First-principles data

Formula; Symmetry; Theory; Result; observed
NaGa2H7; C2, monoclinic; DFT (r2SCAN); incompressibility 6 GPa; -
Ni(CN)2; C2/m, monoclinic; DFT (r2SCAN); "mass per unit volume 2.42 g cm⁻³; energy relative to competing phases 299 meV per atom; cohesive energy E_c 5.60 eV atom⁻¹"; Ni(CN)2 (tetragonal): density = 2.393 g/cm³
Fe2CoPt; P4/mmm, tetragonal; r2SCAN+rVV10; calculated band gap 0.0 eV; -
InTiReO7; R3, rhombohedral; DFT (r2SCAN); ΔH_f -2.1 eV atom⁻¹; -